DFT results

Cd2EuSb2(0001) surface (space group P-3m1, trigonal), 14.9 Å thick by PBEsol+SOC → WF 3.7 eV
Ni4O5Zn(100) surface (space group C2/m, monoclinic), 4.3 Å thick by PBEsol (remark: not the ground state) → WF 6.5 eV
ordered YTe0.5Se0.5(110) surface (space group P4mm, tetragonal), 14.5 Å thick by HSE06 → WF 2.8 eV
MgPt2Ta(110) surface (space group P4/mmm, tetragonal), 12.1 Å thick by HISS+SOC → WF 4.6 eV
Rh3W(10-11) surface (space group P6_3/mmc, hexagonal), 6.4 Å thick by r²SCAN → WF 4.6 eV
ordered Zr0.75Ti0.25As(11-20) surface (space group P3m1, trigonal), 9.3 Å thick by PBEsol → WF 4.0 eV
BaCa6(10-10) surface (space group R-3, rhombohedral), 4.7 Å thick by PBEsol → WF 2.7 eV
As2Nb(100) surface (space group C2/m, monoclinic), 4.1 Å thick by SCAN → WF 5.1 eV
IrSi2Ti2(100) surface (space group P4/mbm, tetragonal), 9.1 Å thick by HSE06 → WF 4.3 eV
Mo3N2 (space group R-3m), (10-11) surface, 4.9 Å film by r²SCAN → WF 4.5 eV
Ga8MgPd6, thin film exposing the (10-11) face, thickness: approx. 12 Å, indexing: ordered cell, substitution: In for outermost Ga by r²SCAN → WF 4.3 eV
MgPd8(100) surface (space group I4/mmm, tetragonal), 8.3 Å thick by r²SCAN → WF 4.6 eV
CaScSe2(10-10) surface (space group R-3m, rhombohedral), 4.5 Å thick by LDA → WF 3.3 eV
CS2V2 (space group P-3m1, trigonal), freestanding sheet, 1L nanosheet by r²SCAN → WF 5.6 eV
InNTi2(11-20) surface (space group R-3m, rhombohedral), 9.2 Å thick by PBEsol → WF 3.7 eV
GeIn2La3, thin film exposing the (10-10) face, thickness: approx. 9 Å, indexing: ordered cell, substitution: Al for outermost In by PBEsol → WF 3.0 eV